gas-phase ion-pair formation e⁻ + Mo(EtCp)(NO) → Mo(EtCp)⁺ (rearranged) + NO⁻ + e⁻
functional: PBE0-D3(BJ)//ωB97X-D3(BJ)
remark: not checked against measurements; a ground state's spin is unsure
thermodynamic threshold (T = 0 K): 8.95 eV